Simulation summary

Formula	Space group	Case	Method	Remark	Result
regular silicon-silicon bond with extra chlorine close to the interface between SiO₂ and Si(001) (model 2)	-	in the silicon, 1.9 Å away from interface 1	HSE	one site in one model; the defect moves or rebonds away from this site; its rebonding leaves an atom further out short of a bond; not checked against measurements	binding energy (positive if bound) relative to a free Cl atom (charge 0 before and after) 1.53 eV; binding energy (positive if bound) relative to a free Cl atom (Fermi level at mid-gap of Si) 1.53 eV
a free-standing (101) film of 6 cation layers cut from tetragonal (P42/nmc) Hf0.5Zr0.5O2	-	indexed on a 3.6 × 3.6 × 5.2 Å cell, Hf and Zr in alternate planes, with 2 H2O taken up on each face, doped with 2 Gd for Hf and 1 O vacancy per 45 Å² cell, dopants in the outermost cation layer at the face with the higher vacuum level before doping	r2SCAN+rVV10	not checked against measurements; sensitive to the arrangement of H	change on doping in the vacuum-level step (face with the higher vacuum level before doping minus face with the lower vacuum level before doping) -1.66 eV
AlH(CH₃)₂ adsorbed on the Al-terminated Al₃Ta(110) surface precovered with 17.2 Al atoms/nm²	-	supercell area of 1.4 nm²	rev-vdW-DF2	this method missed its lab check on clean surfaces	adsorption energy (negative if bound) -1.15 eV; change in adsorption energy from the clean surface (positive if weaker) 0.55 eV
ZnInGaO₄ (IGZO)	R3m	Au dopant on a Ga site (Au_Ga), single-mode relaxation time approximation, ordered lattice, neutral defects, n_def = 1e20 cm⁻³, T = 300 K	r2SCAN + T-matrix and Boltzmann transport	this method missed its lab check; the real, disordered material conducts heat much less well	phonon mean free path (below which 50% of the heat is carried) 210 nm
free-standing (100) slab of tetragonal (P42/nmc) HfO₂ with 3 cation layers	-	hkl relative to a 3.6 Å × 3.6 Å × 5.2 Å cell, unpassivated	r2SCAN+rVV10	not checked against measurements; the film left that phase as it relaxed, and what it became depends on the search	spacing between cation layers 1 and 2 (counted from the face with the higher vacuum level) 1.584 Å; spacing between cation layers 2 and 3 (counted from the face with the higher vacuum level) 1.719 Å
gas-phase ligand exchange PtH(CH3)2Cp + SiH4 → PtH2(CH3)Cp + SiH3CH3	-	-	ωB97X-D3(BJ)	-	reaction entropy at 298 K and 1 bar 8.7 J/(mol K); zero-point contribution to the reaction enthalpy 3.0 kJ/mol
Pd₃Be	Cmcm	-	TASK	not checked against measurements	ballistic conductance per area (across the (001) plane) 0.546 ×10¹⁵ S/m²; ballistic conductance per area (across the (100) plane) 0.728 ×10¹⁵ S/m²; ballistic conductance per area (across the (010) plane) 0.579 ×10¹⁵ S/m²; ballistic conductance per area (across the (110) plane) 0.705 ×10¹⁵ S/m²; ballistic conductance per area (across the (101) plane) 0.693 ×10¹⁵ S/m²; ballistic conductance per area (across the (011) plane) 0.536 ×10¹⁵ S/m²
SiHI* → SiH* + I* on Si/Ti-terminated Ti₅Si₃(0001)	-	-	rev-vdW-DF2	not checked against measurements; the program warned about an electronic state	reaction energy (each species adsorbed separately) -1.07 eV
ordered AlSb₀.₇₅As₀.₂₅	P4̄3m	Cr interstitial (Crᵢ), ordered phase of the alloy	HSE	a lower state may be missing; a further charge may be stable; this method missed its lab check	lowest stable charge 0.00 e
N-modified Mo(110) (4.8 N nm⁻² added to the bare surface)	-	recoil ejection of MoN from the surface, whole MoN group kicked away from the surface along its normal, ligands shared with neighbours included, 10 Mo-Mo, 1 Mo-N and 2 N-Mo surface bonds, Mo 0.94 Å below the topmost atom, 0.84 nm² slab cell at 0 K, single trajectory, 10.92 eV recoil, fragment = kicked atoms and clinging ligands, less whatever has broken away	r2SCAN molecular dynamics	-	rise of the departing fragment (at 13.41 fs) 0.57 Å; rise of the departing fragment (at 26.62 fs) 1.05 Å; rise of the departing fragment (at 43.37 fs) 1.57 Å; rise of the departing fragment (at 59.32 fs) 2.01 Å; rise of the departing fragment (at 78.97 fs) 2.56 Å; rise of the departing fragment (at 104.23 fs) 3.04 Å
germanium-I	-	Y substitutional (Y_Ge), at the measured lattice, charge 0, spin 1/2, about C3v symmetry, nucleus: Y with 10 Ge at 2.69 to 3.58 Å, part of the defect, 3.58 Å from the atom with the most spin	HSE	this charge is never the stable one; probably depends on the cell's size; sensitive to the k-mesh	net spin on the atom (in its Voronoi cell) 0.010 electrons; net s spin on the atom (in its PAW sphere) 0.010 electrons; net p spin on the atom (in its PAW sphere) 0.007 electrons; net d spin on the atom (in its PAW sphere) -0.008 electrons; net f spin on the atom (in its PAW sphere) 0.003 electrons
magnesium on the hafnium site near the interface of a-HfO₂ on a-InGaZn₄O₇	-	a-HfO₂ side, 0.7 Å from interface 1, site with 5 O nearest neighbors	HISS	one site in one model; involves a charge at which the stack's own anions bond to each other; not converged with the cell's size; the same calculation in HSE06 missed its lab check	effective correlation energy U (charge +1) -0.68 eV; effective correlation energy U (charge -1) -0.57 eV
corundum (aluminium oxide)	-	Rh interstitial (Rhᵢ), charge +2, spin 1/2, about Ci symmetry, nucleus: Al with 6 O at 1.81 to 2.08 Å, 2.86 Å from the atom with the most spin, mean of 2 alike	r2SCAN on HSE06 geometries	-	quadrupole coupling eQVzz/h of ²⁷Al -2.37 MHz; net spin on the atom (in its Voronoi cell) -0.002 electrons
quartz (silicon dioxide)	P3₂21	Li–N defect pair (Liᵢ–N_O), charge +1, spin 1/2, about C1 symmetry, nucleus: Si with 3 O at 1.60 to 1.61 Å and 1 N at 1.73 Å, 1.73 Å from the atom with the most spin	DD-PBE0 on HSE06 geometries	the isotropic part lacks core polarization	isotropic ²⁹Si hyperfine coupling a 37.4 MHz; axial ²⁹Si hyperfine coupling b (A∥ = a + 2b) -0.64 MHz
bixbyite indium sesquioxide	-	Zn–Mo defect pair (Zn_In–Mo_In), charge +2, on the In site with 6 O at 2.13 to 2.23 Å, atom: Mo with 6 O at 1.81 to 2.18 Å, part of the defect	r²SCAN	-	Bader charge of Mo (ground state) 2.80 e
wurtzite zinc(II) oxide	-	Sn–Ag defect pair (Sn_Zn–Ag_Zn), lowest formation energy configuration for each q	r²SCAN	one charge would lose its carrier to a band; not checked against measurements	transition level above valence band (+2/+1) -0.16 eV; pressure coefficient of the transition level's height above the valence band (+2/+1) -11 meV/GPa; pressure coefficient of the transition level's depth below the conduction band (+2/+1) 21 meV/GPa